DFT results

r²SCAN gives the (011) surface plane of ordered In$_{0.5}$Al$_{1.5}$O$_{3}$ (space group Pna2$_{1}$) (remark: may be polar) an E$_{surf}$ of 1.28 J/m^2.
r²SCAN+D4 gives the (100) surface of Nb3Te2Br4 (space group C2/m) an E$_{surf}$ of 0.10 J/m^2.
r²SCAN gives the (112) surface of Ti2Os4AlSb (space group P4/mmm) an E$_{surf}$ of 2.55 J/m^2.
r²SCAN predicts that the (213) surface plane of LiMg$_{4}$Zn$_{2}$AlTe$_{8}$ (space group I-4m2) has an E$_{surf}$ of 0.40 J/m^2.